At the r2SCAN+U level, Mn3V2O8 in Cmce shows an effective density of states for holes at T = 300 K of 2.1e+20 cm^-3, an energy separation to the next valence band of the same spin of 0.00 eV and an energy offset to the valence-band maximum of the other spin channel of 0.29 eV.

At the r2SCAN+U level, CrAlIn2O6 in #146 shows an effective density of states for holes at T = 300 K of 2.7e+20 cm^-3, an energy separation to the next valence band of the same spin of 0.10 eV and an energy offset to the valence-band maximum of the other spin channel of 0.99 eV.